DFT results

GGA-PBEsol run on HfNbIn (I4mm), (110) surface, 22.6 Å film finished: DOS near EF (about ±0.2 eV) = 1.253 states/eV per atom
GGA-PBEsol run on Be6Hg2Mg3ZnTe12 (Cm) finished: directional harmonic mean hole mass ⟨1/mh*⟩⁻¹ = 0.423 m₀, alloy formation enthalpy from the P3m1 parent compounds Be3HgZn2Te6 and Be3HgMg2Te6 = 2.549 meV per atom
HSE06 run on InAlI4 (P21/m), neutral I vacancy (site 1 of 6), 24-atom cell, from the pure elements (remark: doubtful: it includes the strain energy of another functional's geometry) finished: defect formation enthalpy ΔHf = 2.41 eV
MS-B86bl run on Hf2CrN3 (I4/mmm), (001) surface, 13.1 Å film finished: net spin moment = 0.46 μB per atom
HSE06 run on Co2Ni3 (I4/mmm), (110) surface, 6.9 Å film (remark: doubtful: it includes the strain energy of another functional's geometry) finished: surface energy σ = 1.54 J/m²
GGA-PBEsol run on YAu2Ga2 (I4/mmm) finished: DOS near EF (about ±0.4 eV) = 0.439 states/eV per atom
vdW-DF3-opt2 run on ZrNiGe (P4/nmm), (100) surface, 13.3 Å film finished: calculated E_gap = 0.00 eV
GGA-PBEsol run on NbMo5Pt2 (P-4m2) finished: calculated E_gap = 0.00 eV
SCAN run on KNa2YBr6 (R3) (remark: doubtful: it includes the strain energy of another functional's geometry) finished: E_f = -2.09 eV atom⁻¹
GGA-PBEsol run on Ga7N3As4 (R3), phosphorus atom occupying a nitrogen lattice site, 1 in 6 finished: energy of substitution = -0.22 eV
optPBE-vdW run on RhAgTe4 (P2/m), antimony atom occupying a silver lattice site, 1 in 4 finished: DOS near EF (about ±0.4 eV) = 0.429 states/eV per atom
HSE06 run on ordered Sr0.8Ca0.2O (110) surface (I4/m), 22.6 Å film finished: calculated lowest direct band-gap energy E_dir = 3.348 eV
r²SCAN run on ordered Hg0.25Zn0.75Te (010) surface (Cm), 6.5 Å film finished: VBM depth below vacuum = 5.38 eV
GGA-PBEsol run on CeMo6S8 (R-3), niobium atom occupying a molybdenum lattice site, 1 in 12 finished: lattice constant a = 8.943 Å, c-axis length = 11.40 Å, doped-site bond distance d_avg, averaged over the 9 nearest neighbours = 2.608 Å, relative change in volume per atom = 0.473 %
r²SCAN run on Ga3N2P (Cmc21) finished: calculated E_gap = 2.28 eV
GGA-PBEsol run on V5Pt4Ni (P4/mmm), (101) surface, 5.3 Å film finished: surface energy σ = 2.66 J/m²